DFT results

formula; case; functional; remark; Al segregation energy with respect to the middle of the slab (negative values favor segregation) [eV per Al]
free-standing (100) slab of polar orthorhombic (Pca21) ZrO2 with 6 cation layers; polar axis c, 1×2 cell, bare, 1 Al for Zr and 1 F for O per 51 Å² cell, dopants in the outermost cation layer; one-shot HSE06 on r²SCAN+rVV10 orbitals and geometries; "the same calculation in r2SCAN+rVV10 missed its lab check; the doped film is only metastable; the doped film is only metastable with the dopants in the middle"; -1.531
substrate-free ultrathin film of anatase-type TiO2 (parent space group I41/amd, (101) orientation, 6 cation layers); 2×1 lateral cell (39 Å²), no adsorbates, 2 substitutional Al at Ti sites and 1 V_O, dopants in the subsurface cation layer; LDA on r²SCAN+rVV10 geometries; the same calculation in r2SCAN+rVV10 missed its lab check; -0.069
(0001) slab in vacuum with 7 cation layers cleaved from bulk wurtzite GaN (space group P6_3mc); 2×2 cell (35 Å²), OH⁻ on the +P face and H⁺ on the −P face, 3 each, 1 Al-for-Ga substitution(s) in the outermost cation layer at the −P surface; r²SCAN+rVV10; this method missed its lab check; -0.023
slab model of the monoclinic HfO2 (111) surface (P21/c, free-standing, 6 cation layers); no adsorbates, 1 Al substituting for Hf and 1 H_i per 49 Å² supercell, dopants in the outermost cation plane; r²SCAN on r²SCAN+rVV10 geometries; the same calculation in r2SCAN+rVV10 missed its lab check; -1.090